DFT results

Within optB88-vdW, Ga$_{2}$LiSc$_{2}$ (P4/mbm) is found to have a DOS within ~0.2 eV of E$_{F}$ of 0.801 states/eV per atom.

PbIn$_{2}$Cl$_{2}$Br$_{2}$ (C2/m) (biaxial ε$_{∥}$ = +2.4%, (001) plane) was studied in rVV10, where its effective mass of electrons equals 0.47 m_e.